Calculations on Zn8S6TeSe (space group Pm) with r²SCAN yield an average distance from the Zn site to its 4 nearest neighbors of 2.390 Å.

Calculations on InGa4NAs4 (space group R3m) with PET-MAD-S 1.6 (machine-learned potential) yield an elastic constant C44 of 35.43 GPa, a ν_VRH of 0.257, a Vickers hardness (empirical model) of 6.310 GPa, an aggregate compressional wave velocity V_P of 4.802 km/s, a transverse elastic wave velocity in the polycrystal of 2.748 km/s and a Debye temperature from elastic wave velocities of 328.3 K.

Calculations on PdCoNiAuIn6 (space group Pm) ((001)-plane biaxial strain: +3%) with r²SCAN yield an average volume per atom of 20.0 A^3/atom.

With rev-vdW-DF2, we obtain for SiSSe (space group P21/c) (+2% [001] uniaxial strain) (remark: doubtful: two programs disagree under rev-vdW-DF2) a hole eff. mass (directional harmonic avg.) of 1.684 m0.

Calculations on Ag8CuSb3 (space group P3m1) with HSE06 (remark: doubtful) yield a density of states within about 0.4 eV of the Fermi energy of 0.296 states/eV per atom.

With GGA-PBEsol, we obtain for TaPtSi (space group Pnma) a bulk modulus B of 244 GPa.

With evGW0@r2SCAN, we obtain for In4Ge4Te3S (space group Pm) a calculated minimum direct band gap of 0.636 eV.

With GGA-PBEsol, we obtain for LaZnAl (space group P63mc) (shear strain of +3.38% between the [11-20] and [1-100] directions) a strain energy E_s of 3.389 meV per atom and a shear stress σ_s of 1.381 GPa.

With PET-OMat-S (machine-learned potential), we obtain for Mn4PtPdNi2 (space group Cmmm) (at p = 10 GPa) a shear modulus (VRH average) of 121.0 GPa, a Young's modulus E in the Hill approximation of 294.6 GPa, a ν_VRH of 0.217, an aggregate compressional wave velocity V_P of 5.423 km/s, a transverse elastic wave velocity in the polycrystal of 3.259 km/s and a Debye temperature from elastic wave velocities of 473.6 K.

With r²SCAN, we obtain for ordered Ta0.25Nb0.75P2 (space group P1) (biaxially strained by +3.6% in the (001) plane, cell otherwise fixed) a calculated bandgap of 0.00 eV.

Calculations on Zn4InAlO7 (space group P63/mmc) with r²SCAN yield an electron band mass of 0.26 m0.

Calculations on TlInF6 (space group R-3) with r²SCAN yield an elastic constant C33 of 68.35 GPa, an elastic constant C44 of 34.71 GPa, a transverse elastic wave velocity in the polycrystal of 1.713 km/s and a Debye temperature from elastic wave velocities of 229.0 K.